DFT results

Ge by r2SCAN -> density ρ 5.28 g cm⁻³, decomposition energy (negative if stable) 1 meV atom⁻¹, E_coh per atom 3.88 eV per atom [experimental value: density 5.32 g/cm³ (fcc, 293 K), cohesive energy 377 kJ/mol (heat of atomization)]
(311)-oriented Zr₂Co₆C surface [Fm-3m] by r2SCAN -> E_vac − E_F 3.83 eV
Hf3C2N [P-3m1] by r2SCAN -> density ρ 13.00 g cm⁻³, decomposition energy (negative if stable) 7 meV atom⁻¹, E_coh per atom 7.99 eV per atom, DOS at E_F 0.15 per eV per atom
SrAs₂S₄ [P1] by r2SCAN+rVV10 -> total magnetic moment per atom 0.00 Bohr magnetons per atom
(01-18)-oriented Pb₃Te₄ surface [R-3m] by r2SCAN+rVV10 (remark: perhaps lowered by a distortion) -> specific surface energy 0.32 J/m²
Cu₂HgSnTe₃S [Cm] by r2SCAN+rVV10 -> density ρ 6.53 g cm⁻³, decomposition energy (negative if stable) 35 meV atom⁻¹, E_coh per atom 3.08 eV per atom
La2Sn3Bi3 [Pmmm] by r2SCAN+rVV10, for the best-conducting or the mean polarisation -> ħω_p of the lowest plasmon (most conductive polarisation or polarisation average) 13.42 eV
(001)-oriented ordered Mg₀.₇₅Zn₀.₂₅Te surface [I-42m] by r2SCAN -> specific surface energy 0.53 J/m²
hexagonal InGaO3 [P63/mmc], carriers: holes, level: amset, length: 16, thickness: 5, oxide: 1, gates: 2, supply: 0.7, off: -8 by r2SCAN -> pFET subthreshold swing 76 mV per decade, p-MOSFET drain-induced barrier lowering 87 mV/V, hole mobility μ_h in the channel direction 14.2 cm²/Vs, polar optical phonon scattering rate of holes in the channel 79.4 per ps
(103)-oriented La₄Zn₂O surface [I4/mmm] by r2SCAN+rVV10 -> E_vac − E_F 2.56 eV
(021)-oriented Hf₃InO surface [Cmcm] by r2SCAN -> specific surface energy 1.54 J/m²
Sc2Ge2O7 [P-1], (010) surface by r2SCAN -> specific surface energy 0.94 J/m²
ZrOTe [P4/nmm], temperature: 300 by Boltzmann equation in PET-MAD, on a structure that the potential relaxed and DFT didn't -> average κ_L at 300 K (MLIP, BTE) 8.72 W/(m K), phonon thermal conductivity in the direction of highest conductivity at 300 K from Boltzmann transport calculations with an ML potential 12.59 W/(m K), phonon thermal conductivity κ_ph in the direction where it is lowest, from the Boltzmann equation with an ML potential at 300 K 0.97 W/(m K), κ_L,max/κ_L,min at 300 K (MLIP, BTE) 12.92, average isotopically pure lattice thermal conductivity at 300 K (BTE, machine-learning potential) 8.87 W/(m K), mean frequency-normalised phonon linewidth at 300 K from MLIP-based Boltzmann transport 2.05 %
HoPO₄ [I4₁/amd] by HSE06 (remark: 4f levels left out) -> calculated minimum direct energy gap 8.13 eV
Sr₃Ir(CN)₃ [P6₃/m] by HSE06 -> calculated minimum direct energy gap 1.95 eV
BiRhTe [P2₁3] by r2SCAN+rVV10 -> density ρ 10.45 g cm⁻³, decomposition energy (negative if stable) -80 meV atom⁻¹, E_coh per atom 4.06 eV per atom [experimental value: BiRhTe (pyrite type): density 10.61 g/cm³ (298 K, X-ray density)]